Computed values

Ca₂NiAlO₅ (Ima2)
functional: r2SCAN
formation energy: -2.67 eV per atom

ZrWMn (Imma), (110) facet
functional: r2SCAN
work function: 3.77 eV

disodium tetrahydrogen orthotellurate (C2/m)
functional: HSE06
calculated band gap: 5.03 eV

Fr3SbTe3 (Pnma)
functional: r2SCAN+D4
magnetic moment: 0.00 μB per atom

Pd₅Ge₃ (C2/c), (10-1) facet
functional: r2SCAN
surface energy: 1.06 J/m²

NaSn₂As₃ (Cmc2₁)
functional: r2SCAN+rVV10
formation energy: -0.17 eV per atom

BaSrCa₅Bi₂SiO₆ (Cmcm)
functional: HSE06
calculated least direct gap: 1.58 eV

Ag₂MgSn₂Cl₈ (Pnn2)
functional: r2SCAN+rVV10
bulk modulus: 18 GPa